First-principles data

| Crystal | Symmetry | Case | Functional | Remark | Result |
|---|---|---|---|---|---|
| RbNaO | F-43m | - | SevenNet-0 (machine-learned potential) | - | E_f -0.9 eV/atom |
| Ag2InGaF6 | C2/m | - | HSE06 | - | lowest zone-centre optic mode frequency (negative when imaginary) -43.75 cm⁻¹ |
| TiRh5 | Cmmm | ε = +2% along [001], all other strain components zero | HSE06 | without LO-TO splitting | ω_max(Γ) 261 cm⁻¹ |
| Cd4HgZnTe6 | P3m1 | - | PBEsol | - | calculated direct gap Eg,dir 0.260 eV |
| Ti3Ni2Au3 | P-62m | - | HSE06 | - | density of states N(E) averaged over approximately EF ± 0.2 eV 0.374 states/eV per atom |
| GaAlNP | P3m1 | -2.25% uniaxial deformation along [11-20] | SOGGA11 | - | atomic volume 15 A^3/atom |
| Sr2Ca2SbBiO | I4mm | +1% uniaxial strain along [001] | r2SCAN | - | strain-induced change in total energy 0.627 meV per atom; uniaxial tensile stress (negative in compression) 0.698 GPa |
| TiNBr | R-3m | -2% uniaxial deformation along [11-20] | HSE06+D3(BJ) | without LO-TO splitting | ω_max(Γ) 674 cm⁻¹ |
| K3Cu3As2 | R-3m | - | r2SCAN | - | E_f -0.4 eV/atom |
| Mg5CdO6 | P-3m1 | - | DD-r²SCANH | - | calculated bandgap 5.6 eV |
| HfSnS3Se | Cm | - | rVV10 | doubtful: it relaxed to a cell whose proportions differ from the given one's by over 8%; without LO-TO splitting | ω_max(Γ) 316 cm⁻¹ |
| Pd3Al | I4/mmm | - | r2SCAN | - | density 9.872 g/cm3; mean distance to the closest neighbouring atom 2.703 Å; unit-cell parameter a 4.006 Å; lattice constant c 7.257 Å; Pd-site bond length averaged over the 12 nearest neighbours 2.746 Å |